PBEsol on HSE06 geometries run on 4H-silicon carbide (P6_3mc, no. 186), C–C defect pair (C_i–C_Si), 4H polytype, charge -1, spin 1/2, on the quasi-cubic site of Si, about Cs symmetry, nucleus: C with 1 C at 1.58 Å and 3 Si at 1.84 to 1.94 Å, 2.4 Å from the atom with the most spin, mean of 2 alike finished: isotropic ¹³C hyperfine coupling constant = 40.8 MHz, axial component b of the carbon-13 hyperfine tensor (A∥ = a + 2b) = 3.73 MHz, net unpaired spin inside the atomic Voronoi polyhedron = 0.040 electrons
DD-PBE0 on HSE06 geometries run on diamond (carbon), vacancy–Be defect pair (v_C–Be_C), charge -3, spin 1/2, about Cs symmetry, nucleus: C with 4 C at 1.54 to 1.56 Å, 2.48 Å from the atom with the most spin, mean of 2 alike finished: isotropic ¹³C hyperfine coupling constant = 17.1 MHz, axial component b of the carbon-13 hyperfine tensor (A∥ = a + 2b) = 2.25 MHz, net unpaired spin inside the atomic Voronoi polyhedron = 0.017 electrons